- 4H-SiC (P63mc), C on Si's site next to a vacancy of Si, 4H polytype, charge -3, spin 1/2, on the hexagonal site of Si and the quasi-cubic site of Si, about Cs symmetry, nucleus: C with 4 Si at 1.87 to 1.91 Å, 2.91 Å from the atom with the most spin, mean of 2 alike: r²SCAN on HSE06 geometries (remark: in a test radical the isotropic part was over 25% off the all-electron value) ¹³C Fermi contact term a 24.2 MHz, b(¹³C) (where A∥ = a + 2b) 3.57 MHz